At the HSE level, the Ta-Zn pair (TaSn–ZnSn) in rutile tin dioxide (No. 136) (charge 0, spin 1/2, about Cs symmetry, nucleus: Sn with 6 O at 2.01 to 2.08 Å, 4.7 Å from the atom with the most spin) (remark: the isotropic part lacks core polarization) shows an isotropic ¹¹⁹Sn hyperfine coupling a of 14.8 MHz and an axial ¹¹⁹Sn hyperfine coupling b (A∥ = a + 2b) of 0.33 MHz.